Calculated properties

formula  symmetry  system  theory  result
orthorhombic Ti3VO8  Immm, orthorhombic  Vac_Ti^{0} (site 2 of 2), 36-site supercell  HSE06 hybrid DFT  net spin magnetic moment per cell 0.997 μ_B
2H-BaNiO3  P6_3/mmc, hexagonal  Nb_Ni, 1 in every 6 substituted  PBEsol+U  net spin magnetic moment per cell 1 μ_B; maximum local spin moment 0.706 μ_B